DFT results

## La3CBi in Pm-3m
r2SCAN+rVV10 results
bulk elastic modulus: 67 GPa

## NaBiSn2Br8 in P2/m
r2SCAN shifted to the HSE06 gap+SOC results
b-axis refractive index at 589 nm: 2.59
RI at 589 nm (vibration direction 23° from a): 3.02
n (λ = 589 nm, E at 22° to c): 3.14

## Sr2Cu3AuSn4 in P-4m2
r²SCAN results
d_NN(Cu–Sn): 2.58 Å
d_NN(Au–Sn): 2.71 Å
d_NN(Sr–Sn): 3.45 Å

## Sn5Te6 in C2/m
r2SCAN+rVV10 results
N(E_F) including spin-orbit coupling: 0.43 per eV per atom

## Tl2CrHf2S6 in C2/m
r²SCAN results
hole effective mass along b: 1.1 m₀
effective hole mass 6° away from the [101] direction: 1.6 m₀
effective hole mass 6° away from the [10−1] direction: 11 m₀

## Sc3RhInAl2Ge2 in Amm2
r²SCAN results
mean Bader charge on scandium atoms: 1.52 e
mean Bader charge on rhodium atoms: -3.04 e
mean Bader charge on indium atoms: -0.19 e
mean Bader charge on aluminum atoms: 1.47 e
mean Bader charge on germanium atoms: -2.13 e

## Cs2KTlF6 in C2/m
HSE results
calculated band gap: 5.85 eV

## La2CuAu in Pmn21
r²SCAN results
Au 5d electron count per atom (filled states): 9.5
occupied Au 5d band centre relative to E_F: -5.24 eV

## CrPt4Cu3 in I4/mmm
r²SCAN results
d_NN(Pt–Cu): 2.65 Å
d_NN(Cr–Pt): 2.66 Å

## TaNb2WSe8 in Imm2
r2SCAN+rVV10 results
mean Bader charge on tantalum atoms: 1.66 e
mean Bader charge on niobium atoms: 1.51 e
mean Bader charge on tungsten atoms: 1.17 e
mean Bader charge on selenium atoms: -0.73 e

## ScNiGe3 in Cmmm
r²SCAN results
d_NN(Ni–Ge): 2.23 Å
d_NN(Sc–Ge): 3.00 Å

## Ba2PF in P3m1
r2SCAN+rVV10 results
DOS effective mass m_d* of the conduction band: 0.38 m₀
effective density of states in the conduction band at 300 K: 5.9e+18 cm⁻³
E_CB2 − E_CB1: 2.16 eV
hole effective mass m_p*: 5.4 m₀
m_h* (DOS): 16 m₀
effective DOS N_v (T = 300 K): 1.6e+21 cm⁻³

## CaGeS2 in Pmn2_1
r²SCAN results
ΔE(VB1–VB2): 0.06 eV

## full-Heusler Sr2AuBi
r2SCAN+rVV10 results
bulk-to-shear modulus ratio: 1.73
longitudinal elastic wave velocity (v_l): 3.04 km/s
shear sound velocity: 1.74 km/s
Debye velocity: 1.93 km/s
characteristic Debye temperature Θ: 183 K
minimum lattice thermal conductivity: 0.37 W m-1 K-1

## Sc2Nb3Ge3 in Amm2
r²SCAN results
worst-axis ρ_0λ: 57.9 ×10⁻¹⁶ Ω m²

## Th(SO4)2·9H2O in P2_1/m
HSE results
calculated E_g^dir: 7.46 eV
calculated band gap in the presence of spin-orbit coupling: 7.41 eV
calculated E_g^dir (with SOC): 7.41 eV

## Sn2OClF in Cmme
r2SCAN shifted to the HSE06 gap results
calculated absorption edge offset above E_g: 0.06 eV
threshold energy for direct absorption of 10 per micrometer: 3.88 eV
linear absorption coefficient (direct transitions, 589 nm): 0.00 per μm
ideal solar cell efficiency η (thickness L = 0.5 μm, direct absorption): 7.4 %

## RbTlCu2Cl4 in I222
r2SCAN shifted to the HSE06 gap+SOC results
refractive index along the a axis at 589 nm: 1.96
b-axis refractive index at 589 nm: 1.94
refractive index along the c axis at 589 nm: 1.96

## FrAgNpSe3 in Cmcm
r2SCAN+rVV10 results
DOS effective mass m_d* of the conduction band: 7.5 m₀
effective density of states in the conduction band at 300 K: 5.2e+20 cm⁻³
spacing of the two lowest conduction bands in the spin channel of the CBM: 0.00 eV
hole effective mass m_p*: 2.5 m₀
m_h* (DOS): 3.0 m₀
effective DOS N_v (T = 300 K): 1.3e+20 cm⁻³

## MgRhPt6 in P4/mmm
r²SCAN results
N(E_F) including spin-orbit coupling: 1.15 per eV per atom
cohesive energy with SOC: 5.03 eV/atom

## La2CuSb4 in P-4m2
r2SCAN+rVV10 results
reflectivity at 450 nm: 39 %
reflectivity at 550 nm: 40 %
reflectivity at 633 nm: 41 %
reflectivity at 650 nm: 42 %

## AsP3 in Cm
r2SCAN+rVV10 results
average QTAIM atomic volume of As: 21.1 Å³
average QTAIM atomic volume of P: 20.5 Å³

## Ti4Pd2In5 in P2/m
r²SCAN results
E_form: -0.37 eV/atom

## Li2MgPuSe4 in P2/m
r²SCAN results
largest magnetic moment from the spin density integrated over an atomic sphere: 4.21 μB